Computed values

ZnEt2 adsorbed on hydroxylated anatase TiO2(001), with 4.7 terminal OH per nm², coverage 0.78 per nm², intact by RPA@PBEsol//r2SCAN+rVV10 (remark: not checked against measurements; the real surface's reconstruction is left out) → adsorption energy (negative if bound) -0.52 eV
a-InGaZnO4 (cooling rate 270 K/ps), In atom (bonded to 5 O at 2.08 to 2.29 Å), defect-free, quenched sample 8 by LAK on r2SCAN geometries (remark: such values missed their lab check, which had only other elements; a learned potential made the glass) → ¹¹⁵In quadrupolar coupling constant C_Q 74 MHz